Computed values

- Cs2GeCS (11-20) in P-6m2, thickness t = 3.6 Å: PBEsol (remark: doubtful) density of states within about 0.2 eV of the Fermi level 1.410 states/eV per atom
- ZrHfSe2Te2 in C2/m, 2D form, 1-layer-thick film: r2SCAN+rVV10 (remark: doubtful) density of states within about 0.2 eV of the Fermi level 0.146 states/eV per atom
- Ta (110) in Im-3m, thickness t = 9.3 Å: optB88-vdW density of states within about 0.2 eV of the Fermi level 1.304 states/eV per atom
- NiPtRu2 in P4mm: WC density of states within about 0.2 eV of the Fermi level 1.247 states/eV per atom, mean Fermi velocity 3.680 10⁵ m/s
- hcp Re in P63/mmc: PBEsol density of states within about 0.2 eV of the Fermi level 0.780 states/eV per atom
- PtLi2Sb (110) in F-43m, thickness t = 18.0 Å: PBE density of states within about 0.2 eV of the Fermi level 0.325 states/eV per atom
- Sn (0001) in P63/mmc, H-terminated 22.6 Å slab: PBEsol (remark: doubtful) density of states within about 0.2 eV of the Fermi level 0.024 states/eV per atom
- Ti2SeS (11-20) in P-6m2, thickness t = 8.2 Å: PBEsol density of states within about 0.2 eV of the Fermi level 0.882 states/eV per atom